| Compound | Space group | Case | Method | Remark | Result |
|---|---|---|---|---|---|
| sphalerite (ZnS) | - | Co replacing Zn | r2SCAN with HSE06 band edges | this method missed its lab check on levels | zero phonon line (hole capture at charge -1) 2.74 eV; relaxation energy (hole capture at charge -1) 0.28 eV; mean phonon energy (hole capture at charge -1) 26 meV; lower bound on the Huang Rhys factor (hole capture at charge -1) 10.7; classical barrier to nonradiative capture (hole capture at charge -1) 5.42 eV; emission width at 300 K (hole capture at charge -1) 0.29 eV |
| zinc-blende InP | F-43m | Ga on P's site, in its lowest form at each charge | DFT-r2SCAN | the same atoms are lower as another defect; the spin is unsure | isotropic principal value of the elastic dipole (positive if it expands the crystal) (charge +1, Fermi level at the valence band top) 4.9 eV |
| hydroxylated cubic bixbyite In2O3(111) (3.4 bridging OH/nm²) | - | F atom (in C5HF6O2; bonded to C; one of 6 alike) of reacted hexafluoroacetylacetone (enol) (split into C5HF6O2 (on In) and H (on O)), adsorbed at a surface density of 0.56 × 10¹⁴ per cm² | r2SCAN on r2SCAN+rVV10 geometries | other products may be lower | Bader charge of F (ground state) -0.68 e; Bader charge of F (with the core hole, counting its charge) 0.06 e; adsorbate's gain of Bader electrons with the core hole (which overstates the charge transfer) 0.11; range of the initial-state F 1s shifts over the like atoms (highest less lowest) 0.54 eV |
| bare ZrN(100) | - | etch step *NH2 + *NH → *N + NH3(g) (NH3 forming from NH2 and a neighbouring NH; once the site has reacted with 3 HF), 1.36 nm² cell | rev-vdW-DF2//r2SCAN+rVV10 | not checked against measurements; a better way to the gas may need less; a higher saddle may lie on the way; its electronic state is in doubt; the initial surface may have a lower form; the saddle covers only a later part of the step | overall barrier (largest rise from any state to a later one, desorption included) 1.49 eV |
| Cl-terminated Si0.5Ge0.5(100)-(2×1) (one Cl per dimer atom) | - | surface Si atom (bonded to 3 Ge, and to O of the adsorbate; 3.2 Å below the adsorbate-free surface's top heavy atom) beside reacted O2 (split into 2 × O (on Si)), adsorbed at a surface density of 0.82 × 10¹⁴ per cm² | r2SCAN+rVV10 | one random arrangement of the alloy; other products may be lower | shortest bond length Si-Ge 2.35 Å; longest bond length Si-Ge 2.41 Å; bond length Si-O (to the adsorbate) 1.65 Å |
| Pca2_1 HfO2 (100) slab in vacuum (6 cation layers) | - | polar axis along c, 1×2 supercell, clean surfaces, 2 Sc substituting for Hf in the second cation layer, 1 O vacancy, both per 51 Å² supercell | r2SCAN+rVV10 | not checked against measurements | solution energy (taking up bixbyite Sc2O3 and giving off monoclinic HfO2) 0.501 eV per Sc; change on doping in the vacuum-level step (face near the dopants minus far face) -0.31 eV |
| dissociation of CH3CH* into CH2CH* and H* on the Si-terminated HfSi(210) surface (lattice parameters b < c < a) | - | - | harmonic transition-state theory on optB88-vdW//rev-vdW-DF2 | the same calculation in rev-vdW-DF2 missed its lab check on barriers | log10 of the forward rate constant in s⁻¹ (200 °C) 5.6; log10 of the forward rate constant in s⁻¹ (300 °C) 6.9; log10 of the forward rate constant in s⁻¹ (400 °C) 7.8; log10 of the backward rate constant in s⁻¹ (300 °C, per site at unit coverages) 9.2 |
| clean (-111)-oriented monoclinic HfO2 surface | - | surface Hf atom (bonded to 6 O and H; 1.4 Å below the adsorbate-free surface's top heavy atom; one of 3 alike) beside intact adsorbed Si2H6, adsorbed at a surface density of 0.76 × 10¹⁴ per cm² | r2SCAN ΔSCF on r2SCAN+rVV10 geometries | its lab check passed, but had no case like this; its calibration, in a metal, may not carry over; at best metastable, as a reacted form is lower; less sure for a transition metal in a compound | core-level Hf 4f7/2 binding energy (from the vacuum level of the adsorbate-free surface, calibrated to one measured line) 21.57 eV |
| diamond (C) | - | Al-vacancy complex, charge -1, spin 1, about D3d symmetry, nucleus: C with 4 C at 1.54 to 1.55 Å, 2.46 Å from the atom with the most spin, mean of 6 alike | r2SCAN on HSE06 geometries | - | net spin on the atom (in its Voronoi cell) 0.016 electrons |
| (001)-oriented anatase TiO2 after surface hydroxylation (4.7 × 10¹⁴ terminal OH groups/cm²) | - | Mg atom (in C5H5Mg; bonded to 5 C, and to 3 O of the surface) of the adsorbed product of the step O-H* + MgCp2 → O-Mg(C5H5)* + CpH, adsorbed at a surface density of 0.78 × 10¹⁴ per cm² | r2SCAN ΔSCF on r2SCAN+rVV10 geometries | its lab check passed, but had no case like this; the real surface's full reconstruction is left out; its calibration, in a metal, may not carry over; the product may have lower forms | core-level Mg 2p3/2 binding energy (from the vacuum level of the adsorbate-free surface, calibrated to one measured line) 55.53 eV |
| Al(N(CH3)2)I2 adsorbed on Al/Cu-terminated η2-CuAl(001) (axes b < c < a) | - | - | rev-vdW-DF2 | - | longest Al-I bond length within the adsorbate 2.72 Å |
| β-PbF2 (111) surface | - | reaction Pb(OCH3)* + F* + CH3OH(g) → Pb(OCH3)2* + HF(g) at a top Pb atom (originally bonded to 7 F), 1.35 nm^2 surface supercell | r2SCAN+rVV10 | not checked against measurements; may include a rearrangement of the surface | reaction energy of the ligand's uptake 0.66 eV |
| ordered Hf0.5Zr0.5O2 | Pc | defect pair of Al replacing Hf and W replacing Hf, polar orthorhombic phase, Hf and Zr in alternate (001) planes, charge -2, spin 3/2, about C1 symmetry, nucleus: Zr with 7 O at 2.04 to 2.24 Å, 3.39 Å from the atom with the most spin | DD-PBE0 on HSE06 geometries | hardly checked against measurements for such a metal; the isotropic part lacks core polarization | axial ⁹¹Zr hyperfine coupling b (A∥ = a + 2b) 0.28 MHz |
| c-Si | - | defect pair of a substitutional Bi impurity and a substitutional Se impurity, total magnetic moment 0 μB for q = +1 and 1 μB for q = 0 | HISS + one-dimensional multiphonon theory with HSE06 coupling | it has rearranged away from the named sites; from an extrapolated curve; other routes probably dominate; such values missed their lab check badly, and real capture can be far faster | direct multiphonon capture cross-section at 300 K (electron capture at charge +1) 2.4e-14 cm² |
| CaF2 | Fm-3m | Re on Ca's site | r2SCAN with HSE06 band edges | a further charge may be stable; the carriers may be the host's own; a charge may not be stable | highest stable charge 4 e |
| amorphous In-Ga-Zn oxide (In:Ga:Zn = 2:1:3) | - | O atom (bonded to 1 In, 1 Ga and 2 Zn; 2.52 Å from the defect) at interstitial H (charge -1; as a hydroxyl; nearest metals In at 2.3 Å, In at 2.5 Å, Zn at 2.5 Å, Zn at 2.6 Å and Zn at 2.7 Å) | DFT-r2SCAN | such values missed their lab check; a learned potential made the glass; metals trap two of the electrons, and in HSE06 such forms are almost never as stable as charge +1 | quadrupole coupling C_Q of ¹⁷O 2.33 MHz; field-gradient asymmetry η 0.86 |
| InN (space group P63mc) doped with 2.0×10²¹ cm⁻³ O (6.25% of the N sublattice) | - | without spin-orbit coupling, periodic arrangement of neutral dopant atoms, undoped bulk r2SCAN cell dimensions | DFT-r2SCAN | the same calculation in HSE06 missed its lab check | optical effective mass along c (undoped host with as many electrons in rigid bands) 0.549 m_e; optical effective mass perpendicular to c (undoped host with as many electrons in rigid bands) 0.590 m_e |
| palladium diffusion along the CSL heterointerface of Ru(0001) and Ti-terminated TiN(111) | - | 16:13 surface unit cells, twist angle 13.9°, in-plane strain in TiN of 0.3% and 0.3% | RPBE | the same calculation in r2SCAN missed its lab check; an idealized interface | segregation energy from its most stable site in bulk Ru (negative if bound) -0.57 eV |
| Q³ α-cristobalite SiO2(101) surface (4.9 SiOH nm⁻²) | - | band of the Si-O stretch of OH bonded to Si (mixed with the motion of the slab's own bonds; bend of OH bonded to Si; the higher in wavenumber of 2 such; 6 modes per cell) at the reacting site after the step O-SiMe3* + BCl3 → O-BCl2* + SiMe3Cl (earlier: SiMe3(NMe2) binds at O-H and loses NMe2 as HNMe2), supercell cross-section 1.6 nm² | rev-vdW-DF2 | such values missed their lab check in r2SCAN+rVV10; the product may have lower forms | harmonic wavenumber (intensity-weighted mean) 944 cm-1 |
| α-AlF3(01-12) at its sixfold site | - | reaction Al(hfac)* + F* + Hhfac(g) → Al(hfac)2* + HF(g) at a top Al atom (originally bonded to 6 F), 1.92 nm² cell | r2SCAN+rVV10 | not checked against measurements; a state may be metastable | reaction energy of the ligand's uptake 0.09 eV |
| β-phase Si3N4 (10-10) surface functionalized with NH2 at 4.5 groups/nm² and NH at 4.5 groups/nm² | - | etch step (*N)3Si(OH) + H2O(g) → (*N)2Si(OH)2 + *NH (H2O breaking the Si-N back bond, with a neighbouring group of the surface as the proton's relay), supercell cross-section 1.32 nm² | HSE06-D3(BJ)//r2SCAN+rVV10 | not checked against measurements | adsorption energy before reaction (negative if bound) -0.60 eV; reaction energy (from the separated reactants to the product) -0.16 eV; reaction energy (from the separated reactants to the product, at the best site found) -0.27 eV |
| CH2C(C)CH2 adsorbed on Al-terminated D023-ZrAl3(110) | - | - | r2SCAN+rVV10//rev-vdW-DF2 | the same calculation in rev-vdW-DF2 missed its lab check | formation energy (against CH4(g) and H2(g)) 4.62 eV |
| amorphous indium gallium zinc oxide with an atomic ratio of In:Ga:Zn = 2:3:1 | - | In atom (bonded to 5 O; 3.96 Å from the defect) at an O vacancy holding one H (charge +1; as H on metal; the missing O was bonded to 3 In and 1 Ga; nearest metals In at 2.3 Å, In at 2.4 Å, Ga at 2.4 Å, In at 2.5 Å and Ga at 2.8 Å) | DFT-r2SCAN | such values missed their lab check, which had only other elements; a learned potential made the glass | quadrupole coupling C_Q of ¹¹⁵In 189 MHz; field-gradient asymmetry η 0.66 |
| reaction Al(C2H5)3* → Al(C2H5)2* + C2H5* on Al-terminated γ-TiAl(110) precovered with 6.6 C2H5 per nm² | - | cell cross-section 1.37 nm^2 | harmonic transition-state theory on optB88-vdW//rev-vdW-DF2 | the same calculation in rev-vdW-DF2 missed its lab check on clean surfaces' barriers; the surface itself rearranges; an adsorbed state may be short-lived; the barrier may be too high, as the path starts above the reactants' lowest state; the saddle has no imaginary mode on a rigid slab; the layer rearranges into a higher form than its reference, and a lower one may exist; may include a further rebuilding of the surface; may be too fast, as any rise to the separated fragments isn't counted | log10 of the forward rate constant in s⁻¹ (200 °C) -27.4; log10 of the forward rate constant in s⁻¹ (300 °C) -21.1; log10 of the forward rate constant in s⁻¹ (400 °C) -16.6 |